crystal  symmetry  system  theory  remark  result  measured
4H-zinc sulfide  P6_3mc, no. 186  -  r2SCAN+rVV10  -  ΔH_f -0.97 eV per atom  ZnS (phase not stated): formation enthalpy = -202.9 kJ/mol (298 K)
La10Sn4O3  I4/mmm  -  r2SCAN  -  ρ_calc 6.80 g cm⁻³; E_hull (compound itself excluded from the hull) 23 meV/atom; E_coh per atom 5.17 eV per atom; D(E_F) 0.87 per eV per atom  -
Zr3WN6  Cmc2_1, no. 36  -  r2SCAN  -  total magnetic moment per atom 0.00 μ_B/atom  -
Sc2UO6  P-31m, no. 162  -  r2SCAN  -  ΔH_f -3.56 eV per atom  -
Bi3W2SbO12  P1, no. 1  temperature: 900, doping: 19  scattering in proportion to the density of states in r2SCAN with spin-orbit coupling  -  Seebeck coefficient at 900 K and an electron concentration of 10¹⁹ cm⁻³ (scattering rate proportional to the DOS) -435 uV/K; Seebeck coefficient at 900 K and a hole concentration of 10¹⁹ cm⁻³ (scattering rate proportional to the DOS) 520 uV/K  -
Rb2GeSe3  C2/m, no. 12  -  ensemble Monte Carlo (on r2SCAN's valleys corrected by HSE06)  with the atoms held under strain  maximum electron drift velocity 0.47 10⁷ cm/s; field strength at which the electron drift velocity rises to 90% of its maximum 440 kV/cm; μ_e along the field (Monte Carlo) 12 cm²/Vs; average carrier energy for electrons under a 20 kV/cm applied field 0.041 eV; average electron transit velocity for the first 50 nm traveled in a 20 kV/cm field 0.02 10⁷ cm/s; electron drift velocity under an applied field of 20 kV/cm 0.0245 10⁷ cm/s  -
HfMoN  P4/nmm  -  r2SCAN  -  ρ_calc 12.16 g cm⁻³; E_hull (compound itself excluded from the hull) 35 meV/atom; E_coh per atom 6.91 eV per atom; D(E_F) 0.35 per eV per atom  -
La2ReO5  I4/m, no. 87  -  r2SCAN+rVV10  -  ΔH_f -3.11 eV per atom  -
(310)-oriented In3AsS3 surface  Cm, no. 8  -  r2SCAN+rVV10  -  surface energy γ 0.60 J/m^2  -
MgGeP2  I-42d  -  HSEsol  -  calculated minimum direct band gap 1.94 eV; ρ_calc 3.05 g cm⁻³; E_hull (compound itself excluded from the hull) 16 meV/atom  MgGeP2 (sphalerite, F-43m): band gap = 2.0 eV, density = 2.92 g/cm³ (298 K, X-ray)
θ-Ni2Si  P63/mmc  -  r2SCAN  -  ρ_calc 7.57 g cm⁻³; E_hull (compound itself excluded from the hull) 50 meV/atom; E_coh per atom 5.12 eV per atom; D(E_F) 0.56 per eV per atom  density = 7.91 g/cm³ (θ, hexagonal, high-temperature)
(013)-oriented Sc2Si surface  Pnma, no. 62  -  r2SCAN+rVV10  -  work function 3.59 eV  -
tin selenohypodiphosphate  P2_1/c, no. 14  temperature: 600, bands: hse06, carriers: electrons, doping: 19  AMSET without the carriers' screening of phonons (r2SCAN's bands fitted to HSE06's, with spin-orbit coupling)  -  AMSET-calculated electron mobility μ_e at 600 K 11 cm²/Vs; second-best-axis μ_n at 600 K computed with AMSET 5 cm²/Vs; fraction of electron scattering due to polar phonons in the pure crystal at 600 K 98 %; intrinsic electron–polar-phonon scattering rate at 600 K 284.1 per ps; electron mobility at n = 10¹⁹ cm⁻³ and 600 K (AMSET) 11 cm²/Vs; electrical conductivity at an electron concentration of 10¹⁹ cm⁻³ and 600 K (AMSET) 18 S/cm  -
Hf2AlN MAX phase  P6_3/mmc, no. 194  -  HSE06  -  calculated VBM–CBM gap 0.00 eV  -
Ta8Al  I4/mmm, no. 139  -  r2SCAN+D4  -  V/N 17.8 A^3/atom  -
SrNiTeO6  P312, no. 149  -  r2SCAN+rVV10  -  ρ_calc 5.23 g cm⁻³; E_hull (compound itself excluded from the hull) -45 meV/atom; E_coh per atom 4.65 eV per atom  -
YInSe2  R-3m, no. 166  -  Boltzmann equation in r2SCAN+rVV10  -  average frequency-normalised phonon linewidth at room temperature (Boltzmann transport, r2SCAN) 9.54 %  -
CdIn4As4Se  R3m, no. 160  -  r2SCAN+rVV10  -  ρ_calc 5.60 g cm⁻³; E_hull (compound itself excluded from the hull) 8 meV/atom; E_coh per atom 3.11 eV per atom  -
NaSnP  P63mc  -  HSE06+D3  -  total magnetic moment per atom 0.00 μ_B/atom  -
chalcopyrite BeSnAs2  -  -  HSE06+D3  -  calculated minimum direct band gap 1.42 eV; calculated SOC-corrected band gap 1.14 eV; ρ_calc 5.45 g cm⁻³; E_hull (compound itself excluded from the hull) -72 meV/atom  -
GaAl2P3  Cc, no. 9  -  r2SCAN+rVV10  -  lattice contribution to the thermal conductivity at room temperature, maximized over direction (Boltzmann equation, r2SCAN functional) 40.12 W/(m K)  -
Pt5ZnAl2  Cmmm  -  r2SCAN, from the Fermi surface  -  average unscreened plasma frequency 3.06 eV  -
RbSm2CuS4  Cmcm  -  HSE06  -  ΔH_f -1.85 eV per atom  -
NaLaTa2O7  I-4m2, no. 119  -  HSE06  -  V/N 14.7 A^3/atom  -
Ca3YTi4O12  Im-3m, no. 229  -  r2SCAN+rVV10, from the Fermi surface  -  average unscreened plasma frequency 2.59 eV  -
SmCu4P2  P4_2/mnm, no. 136  -  phonons alone in r2SCAN, at 300 K  -  electron MFP at room temperature (r²SCAN, incl. SOC correction if any) 10.3 nm; phonon-limited electrical resistivity at room temperature 19.99 uOhm cm  -
BaCaSn  Pnma, no. 62  -  HSE06  -  calculated minimum direct band gap 0.69 eV; ρ_calc 4.28 g cm⁻³; E_hull (compound itself excluded from the hull) -60 meV/atom  -
K2Sb4S7  C2/c  -  strained cells' levels (r2SCAN, without spin-orbit coupling)  -  deformation potential Ξ of the conduction band 2.9 eV  -
BaTaS3  P6_3/mmc, no. 194  -  r2SCAN  -  v_F (rms) 4.88 10⁵ m/s; intraband plasma frequency for a-axis polarisation 1.40 eV; plasma energy along the b direction 1.40 eV; c-axis plasma energy ħω_p 3.81 eV  -
Mg3TeO6  R-3  temperature: 300, mass of: Te, mass: 27.0  Boltzmann equation in r2SCAN, with Te's mass set to 27  -  κ_l,avg (300 K, BTE, r2SCAN, mass of one element modified) 9.23 W/(m K); maximum directional κ_L at room temperature from the r2SCAN phonon Boltzmann transport equation with one element's mass modified 9.23 W/(m K); smallest principal component of the lattice thermal conductivity tensor at room temperature from the Boltzmann transport equation with r²SCAN and a modified mass for one element 9.23 W/(m K); ratio of κ_ph along the most conductive direction to that along the least conductive at room temperature with one element assigned a different mass (Boltzmann transport, r²SCAN meta-GGA) 1.00; orientationally averaged lattice thermal conductivity κ_l at room temperature with monoisotopic elements and mass substitution on one species (Peierls–Boltzmann equation, r2SCAN) 9.32 W/(m K); mean phonon Γ/ω at room temperature (r2SCAN BTE, atomic mass of one species altered) 1.56 %  -
rhodochrosite (manganese carbonate)  -  temperature: 300  Boltzmann equation in r2SCAN+U  -  mean fractional linewidth ⟨Γ/ω⟩ at room temperature from the r2SCAN+U phonon Boltzmann equation 1.73 %; κ_C/(κ_P + κ_C) at room temperature (r2SCAN+U phonon BTE) 5.81 %  -
geikielite (magnesium titanate)  -  -  r2SCAN with the gap of HSE06, with independent particles  -  extinction coefficient κ of the film at a wavelength of 633 nm 0.00; optical constant n of the film at a wavelength of 633 nm 2.09  -